Computed values

HSE06 gives Ge on Si's site next to a vacancy of Si in diamond cubic Si (Fd-3m) (charge +1, spin 1/2, about Cs symmetry, nucleus: Si with 3 Si at 2.34 Å, with the most spin) (remark: sensitive to the k-mesh) a net spin on the atom (in its Voronoi cell) of 0.532 electrons, a net s spin on the atom (in its PAW sphere) of 0.040 electrons, a net p spin on the atom (in its PAW sphere) of 0.176 electrons and a net d spin on the atom (in its PAW sphere) of -0.002 electrons.
HSE06 gives a silicon–carbon divacancy (VSi–VC) in 4H-silicon carbide (4H polytype, charge 0, spin 1, on the hexagonal site of Si and the quasi-cubic site of C, about Cs symmetry, nucleus: Si with 4 C at 1.83 to 1.91 Å, 1.83 Å from the atom with the most spin, mean of 2 alike, the 3rd highest in isotropic coupling's size of 3 such) (remark: the ground state is unsure) a net spin on the atom (in its Voronoi cell) of 0.011 electrons, a net s spin on the atom (in its PAW sphere) of -0.002 electrons, a net p spin on the atom (in its PAW sphere) of -0.004 electrons and a net d spin on the atom (in its PAW sphere) of 0.009 electrons.